KNaAsH (space group P3m1) by DFT-PBEsol (remark: doubtful) → static dielectric constant 13.1
ordered ZnTe$_{0.5}$Se$_{0.5}$ (space group Cm), (001) plane strained biaxially by +2.4%, remaining dimensions unchanged by DFT-PBEsol (remark: doubtful) → static dielectric constant 10.2
CsTlO$_2$ (space group R$\bar{3}$m), (0001) plane strained biaxially by -1.5% by r2SCAN+D3(BJ)-ATM → static dielectric constant 15.2
MgZnGeS$_4$ (space group I$\bar{4}$), ε_[110] = -1.2%, uniaxial by DFT-r2SCAN → static dielectric constant 7.9
Al$_2$PAsO$_8$ (space group Cmmm) by DFT-r2SCAN → static dielectric constant 11.8
KNaMg2As2 (space group P4mm) by DFT-r2SCAN → static dielectric constant 14.0
MgAg2SiS4 (space group I-42m), at 2 GPa by r2SCAN+D3(BJ) → static dielectric constant 7.4
Ba$_2$SnO$_4$ (barium orthostannate) (space group Fddd) by DFT-PBEsol → static dielectric constant 11.1
CaNiF$_6$ (space group R$\bar{3}$) by DFT-r2SCAN → static dielectric constant 5.7
PtRuTiHfSb₂ (space group No. 9), [010] axis strained uniaxially by +2.4% by DFT-PBEsol (remark: doubtful) → static dielectric constant 27.0
Ba$_6$S$_5$Te (space group C2/m), +4.5% shear deformation between [001] and [010] by DFT-r2SCAN → static dielectric constant 14.4
CdBeSSe (space group Cm) by DFT-r2SCAN → static dielectric constant 9.5
SrHfO$_3$ (strontium hafnate) (space group Cmcm), (001) plane strained biaxially by +3%, remaining dimensions unchanged by DFT-r2SCAN → static dielectric constant 68.2; vs experiment: unstrained SrHfO3 (Pnma): static permittivity = 19 (approximate value)
Rb$_2$PbZnF$_6$ (space group Fm$\bar{3}$m), 2.5 GPa by DFT-PBEsol → static dielectric constant 15.4
SrV$_2$O$_6$ (strontium metavanadate) (space group C2/m) by DFT-PBEsol → static dielectric constant 24.5
Na$_2$BeGeSe$_3$S (space group P1) by DFT-PBEsol → static dielectric constant 10.5
LiMgInO3 (space group Imm2) by DFT-PBEsol → static dielectric constant 15.7
LuNa2GaS4 (space group I-4) by DFT-PBEsol → static dielectric constant 7.5
Ga$_4$S$_4$TeSe (space group Imm2) by DFT-PBEsol → static dielectric constant 8.9
InS (indium monosulfide) (space group Pnnm) by DFT-r2SCAN → static dielectric constant 13.6
In₂STeSe (space group Cc) by DFT-r2SCAN → static dielectric constant 11.7
NaLaBi$_2$O$_6$ (space group R3) by DFT-PBEsol (remark: doubtful) → static dielectric constant 26.6
ZnCN2 (space group R-3m) by DFT-PBEsol → static dielectric constant 16.6
Y$_2$S$_3$ (yttrium(III) sulfide) (space group R$\bar{3}$), keeping the Sc$_2$S$_3$ lattice by DFT-r2SCAN → static dielectric constant 13.1